Computed values

4H-carborundum, (0001) plane strained biaxially by +2.25%, remaining dimensions unchanged; MEAM (force field); energy relative to the unstrained cell 20.47 meV/atom; mean in-plane stress, positive in tension 13.54 GPa
Ga4Al3P7 [R3m], -1% equibiaxial strain in (0001); GFN1-xTB (tight binding); energy relative to the unstrained cell 2.150 meV/atom; mean in-plane stress, positive in tension -1.593 GPa
4H-zinc monosulfide, (0001) plane strained biaxially by -2.25%, remaining dimensions unchanged; GGA-PBE; energy relative to the unstrained cell 12.56 meV/atom; mean in-plane stress, positive in tension -4.227 GPa
In2Ga2P3Sb [Amm2], -2.4% uniaxial strain along [100]; LDA; energy relative to the unstrained cell 4.442 meV/atom; uniaxial stress, positive in tension -2.456 GPa
Ga2AlN3 [P3m1], +2% biaxial strain in the (11-20) plane; PET-OMAD-S (machine-learned potential); energy relative to the unstrained cell 10.11 meV/atom; mean in-plane stress, positive in tension 7.239 GPa
vacancy-ordered double perovskite Rb2SnBr6 [Fm-3m], -1.5% biaxial strain in the (110) plane; r²SCAN; energy relative to the unstrained cell 1.482 meV/atom; mean in-plane stress, positive in tension -0.429 GPa
ordered CoGe0.25Si0.75 [P21], +0.5% uniaxial deformation along [001]; PET-OMat-S (machine-learned potential); energy relative to the unstrained cell 0.225 meV/atom; uniaxial stress, positive in tension 1.287 GPa
AgCuIn4 [I422], -1% equibiaxial strain in (110); SevenNet-l3i5 (machine-learned potential); energy relative to the unstrained cell 0.601 meV/atom; mean in-plane stress, positive in tension -0.459 GPa
LiInHf2O6 [R3], -1% uniaxial deformation along [0001]; GGA-PBEsol; energy relative to the unstrained cell 0.686 meV/atom; uniaxial stress, positive in tension -1.525 GPa
ordered TiSi0.75Ge0.25 [Cmmm], +3.6% [010]/[001] shear strain; PET-MAD-S 1.6 (machine-learned potential); energy relative to the unstrained cell 0.721 meV/atom; shear stress 0.293 GPa
platinum disulphide [P-3m1], -1% equibiaxial strain in (0001); GFN1-xTB (tight binding); energy relative to the unstrained cell 0.431 meV/atom; mean in-plane stress, positive in tension -0.057 GPa
Hg2CuTi-type Ti2CoSi, +2% equibiaxial strain in (001); MACE-MPA-0 (machine-learned potential); energy relative to the unstrained cell 4.919 meV/atom; mean in-plane stress, positive in tension 2.938 GPa
h-boron nitride [P63/mmc], -2% uniaxial deformation along [11-20]; rev-vdW-DF2; energy relative to the unstrained cell 9.811 meV/atom; uniaxial stress, positive in tension -17.57 GPa
ordered AlAs0.5Sb0.5 [R3m], uniaxial [11-20] strain of +3%, laterally clamped; SevenNet-0 (machine-learned potential); energy relative to the unstrained cell 5.866 meV/atom; uniaxial stress, positive in tension 2.293 GPa
GeSi2N4 [Pm], -3% uniaxial deformation along [100]; SevenNet-0+D3(BJ) (machine-learned potential); energy relative to the unstrained cell 7.561 meV/atom; uniaxial stress, positive in tension -7.061 GPa
Ni5Al3 [Cmmm], -2% equibiaxial strain in (001); EAM (force field); energy relative to the unstrained cell 8.325 meV/atom; mean in-plane stress, positive in tension -6.068 GPa
ordered W0.25Mo0.75S0.75Se1.25 [P3m1], -1.2% equibiaxial strain in (0001); PBE+D3(BJ); energy relative to the unstrained cell 4.541 meV/atom; mean in-plane stress, positive in tension -3.087 GPa
Re3Co5 [Pmm2], +2.4% equibiaxial strain in (010); GGA-PBEsol (remark: doubtful); energy relative to the unstrained cell 22.88 meV/atom
HfO2 [P42/nmc], -2% uniaxial strain along [001]; GGA-PBE; energy relative to the unstrained cell 4.565 meV/atom; uniaxial stress, positive in tension -6.030 GPa
cubic disilver oxide, uniaxial [110] strain of +1.6%, laterally clamped; PET-OMat-S (machine-learned potential); energy relative to the unstrained cell 1.084 meV/atom; uniaxial stress, positive in tension 1.163 GPa
ordered Cd0.5Zn0.5S [P3m1], -2.4% uniaxial deformation along [1-100]; Stillinger-Weber (force field); energy relative to the unstrained cell 4.381 meV/atom; uniaxial stress, positive in tension -2.568 GPa
NaAlSi [P4/nmm], -0.5% equibiaxial strain in (110); PET-OMat-S (machine-learned potential); energy relative to the unstrained cell 0.227 meV/atom; mean in-plane stress, positive in tension -0.353 GPa
KNaTiO3 [C2/c], +3% uniaxial strain along [010], other dimensions held; PET-OMAD-S (machine-learned potential); energy relative to the unstrained cell 3.579 meV/atom; uniaxial stress, positive in tension 2.577 GPa
ordered Ge0.5Si0.5O2 [Cmmm], -0.8% uniaxial deformation along [100]; PET-OMAD-S (machine-learned potential); energy relative to the unstrained cell 0.827 meV/atom; uniaxial stress, positive in tension -3.911 GPa
ordered Ge0.5Si2.5N4 [I-4], -0.75% uniaxial deformation along [110]; GFN1-xTB (tight binding); energy relative to the unstrained cell 0.522 meV/atom; uniaxial stress, positive in tension -2.082 GPa
HgZn3Te4 [P3m1], +3% biaxial strain in the (11-20) plane; r²SCAN; energy relative to the unstrained cell 14.21 meV/atom; mean in-plane stress, positive in tension 2.501 GPa
plumbous fluoride [Fm-3m], +4.5% [110]/[001] shear strain; r²SCAN; energy relative to the unstrained cell 2.513 meV/atom; shear stress 1.035 GPa
NbRuO4 [Cmmm], (010) plane strained biaxially by +1%, remaining dimensions unchanged; PET-MAD-S 1.6 (machine-learned potential); energy relative to the unstrained cell 4.322 meV/atom; mean in-plane stress, positive in tension 6.014 GPa
demicheleite-(Cl) (bismuth thiochloride), +3% uniaxial deformation along [001]; optB88-vdW; energy relative to the unstrained cell 0.686 meV/atom; uniaxial stress, positive in tension 0.252 GPa
tungstia [P4/nmm], +0.8% equibiaxial strain in (001); PET-MAD-S 1.6 (machine-learned potential); energy relative to the unstrained cell 2.172 meV/atom; mean in-plane stress, positive in tension 3.114 GPa
ordered Si0.5Ge0.5 [Pmma], -2% equibiaxial strain in (100); GFN1-xTB (tight binding); energy relative to the unstrained cell 8.604 meV/atom; mean in-plane stress, positive in tension -2.952 GPa
β-manganese(IV) oxide, -1% uniaxial deformation along [001]; MACE-MPA-0 (machine-learned potential); energy relative to the unstrained cell 0.890 meV/atom; uniaxial stress, positive in tension -2.946 GPa